Simulation summary

HSE06+BSE predicts that Ba2CN2F2 in P-3m1 has a binding energy of the lowest zero-momentum exciton of 1.296 eV and an index of refraction n at a wavelength of 589 nm accounting for electron-hole attraction of 1.726.